Simulation summary

## V₂AlC (vanadium aluminum carbide) [P6₃/mmc], ruthenium hopping between interstitial positions
optB86b-vdW on r2SCAN geometries results
remark: not checked against measurements
migration barrier (within the (001) plane): 0.41 eV
upper bound on the migration barrier (in all three dimensions): 6.11 eV
solution energy at the highest saddle (against bulk Ru): 3.28 eV

## Al₃Ni [Pnma], aluminum self-interstitial (Alᵢ)
PBEsol results
remark: the same calculation in r2SCAN missed its lab check on diffusion in compounds; its lowest form is Al on Ni's site plus Ni interstitial
migration barrier (along c): 0.72 eV
activation energy of diffusion, formation plus migration (along c, stoichiometric crystal at 300 °C): 2.73 eV
migration barrier counted from the lowest metastable state on its path (along c): 0.32 eV

## diffusion of the Al interstitial or interstitialcy along the Σ7 (321)[-111] symmetric tilt grain boundary in diamond-cubic Si, net charge +1 e
PBEsol results
remark: not checked against measurements; no finite-size charge correction
migration barrier (along [-111]): 0.46 eV
migration barrier (along [1-45]): 0.46 eV

## ordered Hf₀.₅Zr₀.₅O₂ [Pc], calcium hopping between interstitial positions, an ordered alloy, path: the lowest for long-range travel along one line, charge +2
r²SCAN results
remark: depends on the cell's size; not checked against measurements
migration barrier: 2.24 eV

## Ti₅Si₃ (pentatitanium trisilicide) [P6₃/mcm], silver hopping between interstitial positions
RPBE on r2SCAN geometries results
remark: not checked against measurements
migration barrier (along [001]): 0.38 eV
migration barrier (in all three dimensions): 3.16 eV
solution energy at the highest saddle (against bulk Ag): 2.74 eV
energy of the true interstitial above the lowest form, where it takes a host atom's site: 0.22 eV
migration barrier as a true interstitial, never resting on a host atom's site: 0.15 eV

## TiN (titanium nitride) [Fm3̄m], copper hopping between interstitial positions
RPBE on r2SCAN geometries results
remark: not checked against measurements
migration barrier (in all three dimensions): 1.08 eV
solution energy at the highest saddle (against bulk Cu): 8.53 eV

## lone ruthenium atom adsorbed on the (112̄0) plane of its own hcp crystal (Ru), supercell enlarged to 160 sites, unreconstructed
RPBE results
remark: the same calculation in r2SCAN missed its lab check; uses lower magnetic states in which it wasn't relaxed; this ideal face wouldn't be stable in equilibrium
migration barrier (along [001]): 0.76 eV
migration barrier (across [001]): 1.36 eV

## ZrN (zirconium nitride) [Fm3̄m], copper hopping between interstitial positions
PBEsol on r2SCAN geometries results
remark: not checked against measurements
migration barrier (in all three dimensions): 0.88 eV
solution energy at the highest saddle (against bulk Cu): 8.06 eV
energy of the true interstitial above the lowest form, where it takes a host atom's site: 0.00 eV
migration barrier as a true interstitial, never resting on a host atom's site: 0.88 eV

## TiSi (titanium monosilicide) [Pnma], Ti–vacancy pair on the Si sublattice
RPBE results
remark: the same calculation in r2SCAN missed its lab check on diffusion in compounds; uses lower magnetic states in which it wasn't relaxed
migration barrier (along b): 1.32 eV
activation energy of diffusion, formation plus migration (along b, stoichiometric crystal at 300 °C): 5.81 eV

## MnP-type NiSi [Pnma], Zn migration by the vacancy mechanism, path: the lowest for long-range travel along one line, on Ni's site, paired with a vacancy of Ni
PBEsol results
remark: not checked against measurements
migration barrier: 2.52 eV

## WC (tungsten carbide) [P6̄m2], ruthenium hopping between interstitial positions
HSE06 on r2SCAN geometries results
remark: not checked against measurements; a hybrid on so coarse a k-mesh is unreliable in a metal
migration barrier (within the (001) plane): 1.16 eV

## Al₃Ir [P6₃/mmc], V_AlV_Ir
PBEsol results
remark: the same calculation in r2SCAN missed its lab check on diffusion in compounds; a lower path may exist; may not be converged with the cell's size; the crystal distorts easily, so it may depend on the cell
migration barrier (along c): 3.16 eV
migration barrier counted from the lowest metastable state on its path (along c): 3.06 eV